First-principles data

Formula & Space group & System & Theory & Remark & Result \\
\hline
ZrO₂ & Pca2₁ & Ca_Zr defect & HSE06 & the host's gap may be too narrow & charge-state transition level (0/2-) referenced to the VBM 1.14 eV; charge-state transition level (0/2-) under the CBM 4.39 eV \\
interstitial O in amorphous In-Ga-Zn oxide (In:Ga:Zn = 1:4:1) & - & at a site where it rests at charge 0 as a peroxide ion, with O bonded to Ga at 1.84 Å, Zn at 2.04 Å, and O bonded to In at 2.22 Å, Ga at 2.28 Å & HSE06 (relaxed in HSE06) & a learned potential made the glass; not checked against measurements, and a related check on crystals missed; the RPA puts such levels lower in energy; one site in one model; includes a lasting rearrangement of the glass & charge-state transition level (0/2-) under the CBM 1.59 eV \\
gas-phase reaction C₂H₃⁻ → C₂H₂ + H⁻ & - & parent molecule: vinyl radical & ωB97M-V//ωB97X-D3(BJ) & not checked against measurements & energy of dissociation at 0 K 1.47 eV \\
gaseous MoOI4 & - & at 10 Pa with 100 Pa N₂ as the bath gas & unimolecular rate theory on PBE0-D3(BJ) & the same calculation in ωB97M-V missed its lab check on main-group rates & decadic logarithm of the maximum total rate coefficient for single-step unimolecular decomposition in s⁻¹ at 100 °C 2.2; decadic logarithm of the maximum total rate coefficient for single-step unimolecular decomposition in s⁻¹ at 200 °C 4.0; decadic logarithm of the maximum total rate coefficient for single-step unimolecular decomposition in s⁻¹ at 300 °C 5.0; decadic logarithm of the maximum total rate coefficient for single-step unimolecular decomposition in s⁻¹ at 400 °C 5.6 \\
amorphous indium zinc oxide (5:1 In:Zn) with one O replaced by Cl & - & O site with Zn–O = 1.90 Å and In–O = 2.09, 2.22 Å before defect formation & HSE06 & a learned potential made the glass; not checked against measurements; one site in one model & energy of the oxygen vacancy filling reaction with half a molecule of Cl₂ (defect charge 0 unfilled and +1 filled, Fermi level at the conduction band minimum, negative if favoured) -3.75 eV; energy of the oxygen vacancy filling reaction with half a molecule of Cl₂ (defect charge +2 unfilled and +1 filled, Fermi level at the conduction band minimum, negative if favoured) -0.74 eV \\
ZnInGaO₄ & R3m & P_O defect, ordered cell, site: O (nearest neighbors 3 Ga, 1 Zn), charge state: -1, defect conc.: 1e20 cm^-3, carrier scattering excluded & r2SCAN + T-matrix and Boltzmann transport & this method missed its lab check on dopants that give free carriers; the defect's scattering is probably a little low; the real, disordered material conducts heat much less well & average inverse relaxation time for phonon-defect scattering at 0.5 THz 0.093 ns⁻¹; average inverse relaxation time for phonon-defect scattering at 1 THz 2.3 ns⁻¹; average inverse relaxation time for phonon-defect scattering at 1.5 THz 30 ns⁻¹; average inverse relaxation time for phonon-defect scattering at 2 THz 200 ns⁻¹; average inverse relaxation time for phonon-defect scattering at 3 THz 84 ns⁻¹; average inverse relaxation time for phonon-defect scattering at 4 THz 79 ns⁻¹ \\
SnO₂:Se (P42/mnm, 2.08% of the O sublattice, [Se] = 1.1×10²¹ cm⁻³) & - & periodic array of neutral dopants, at the undoped r2SCAN lattice, site symmetry m, no spin-orbit coupling & HSE06 on r2SCAN geometries & not checked against measurements; another form is close in energy, and other methods may prefer it & number of free carriers each dopant contributes to the host bands 0.00 \\
H-terminated Si(001)-(2×1) & - & reaction GeH4(g) + H* → GeH3* + H2(g) (exchange with a surface group; the molecule's Ge atom gives one of its own H atoms to the leaving group, and takes the surface's) at a surface Ge atom next to Ge, 2.36 nm² simulation cell & transition-state theory on HSE06-D3(BJ)//r2SCAN+rVV10 & not checked against measurements; a lower path may exist & log10 of the reaction rate per free site in s⁻¹ from the gas at 1 Torr and 400 °C -9.0; log10 of the reaction rate per free site in s⁻¹ from the gas at 1 Torr and 600 °C -5.7; log10 of the reaction rate per free site in s⁻¹ from the gas at 1 Torr and 800 °C -3.6; log10 of the reaction rate per free site in s⁻¹ from the gas at 1 Torr and 1000 °C -2.1; log₁₀ of the first-order rate constant for reaction from the adsorbed state, in s⁻¹, at 400 °C -1.9; log₁₀ of the first-order rate constant for reaction from the adsorbed state, in s⁻¹, at 600 °C 1.7 \\
amorphous indium gallium oxide with an atomic In:Ga ratio of 1:1 & - & O atom (bonded to 1 In and 2 Ga; 2.92 Å from the defect) at interstitial H (charge +1; as a hydroxyl; nearest metals In at 2.7 Å, Ga at 2.7 Å, In at 2.7 Å, Ga at 2.8 Å and In at 2.9 Å) & r2SCAN & such values missed their lab check; a learned potential made the glass; includes a lasting rearrangement of the glass & ¹⁷O quadrupolar coupling constant C_Q 5.41 MHz; quadrupolar asymmetry parameter ηQ 0.28 \\
N-doped 3C-SiC (F-43m, 7.6×10²⁰ cm⁻³, 1.56% of Si sites substituted) & - & ordered neutral dopants, r2SCAN lattice parameters of the pristine host, site symmetry 3m, spin-orbit coupling neglected & TASK on r2SCAN geometries & not checked against measurements & ΔEV on doping (host-core aligned) 0.004 eV; fraction of spectral weight preserved at the valence band edge 83 %; N character of the VBM 1.0 %; difference in valence band edge energy between spin channels (minority minus majority) -0.092 eV; conduction-band shift ΔEc relative to the undoped crystal, aligned at the host cores 0.054 eV; band-unfolding weight of the CBM state 87 % \\
perovskite SrTiO₃ with 2 Y substituting for Sr and 1 Sr vacancy per 4 formula units & - & unstressed, most stable arrangement identified, Pm space group, pseudo-cubic notation with a ≤ b ≤ c & LDA & not checked against measurements & cell parameter a 3.751 Å; lattice constant b 3.779 Å; length of lattice vector c 3.815 Å; formula-unit volume 54.06 Å³; mean angle subtended at a shared anion by adjacent octahedral cations 152.8 degrees; maximum deviation of the cell angles from 90° 1.3 degrees \\
amorphous 4:1:1 indium-gallium-zinc oxide & - & Zn atom (bonded to 4 O; to 5 O without the defect; 2.38 Å from the defect) at interstitial H (charge -1; as a hydroxyl; nearest metals In at 2.3 Å, Zn at 2.4 Å, In at 2.6 Å, In at 2.7 Å and In at 3.4 Å) & r2SCAN & such values missed their lab check; a learned potential made the glass; it may ionize in a larger cell; metals trap two of the electrons, and in HSE06 such forms are almost never as stable as charge +1; includes a lasting rearrangement of the glass & ⁶⁷Zn quadrupole coupling C_Q (eQV_zz/h) 28.5 MHz; quadrupolar asymmetry parameter ηQ 0.82 \\
the reaction SiClF2* → SiClF* + F* on Si-terminated Mo3Si(110) & - & - & rev-vdW-DF2 & this method missed its lab check & Ea from the adsorbed reactant 0.68 eV \\
XeF₂ on clean Ge(100)-p(2×2) with buckled dimers & - & coverage 0.78 per nm², reacted: split into Xe (unbound) and 2 × F (on Ge), 2 Xe-F bonds opened & r2SCAN+rVV10 & - & shortest F-Ge bond length between adsorbate and surface 1.76 Å \\
V(NMe2)4 adsorbed on bare Cu(111) & - & adsorbed without dissociation, 1.14/nm² & vdW-DF2 & the same calculation in r2SCAN+rVV10 missed its lab check & adsorption energy E_ads (negative = exothermic) -0.68 eV \\
the reaction SiHCl2* → SiHCl* + Cl* on Mo(110) & - & - & harmonic transition-state theory on RPBE//rev-vdW-DF2 & the saddle is mainly another motion than the bond's breaking & log10 of the rate constant of the forward reaction in s⁻¹ at 200 °C 12.1; log10 of the rate constant of the forward reaction in s⁻¹ at 300 °C 12.1; log10 of the rate constant of the forward reaction in s⁻¹ at 400 °C 12.2; common logarithm of the rate constant of the back reaction in s⁻¹ per site, at 300 °C and unit coverages 3.1 \\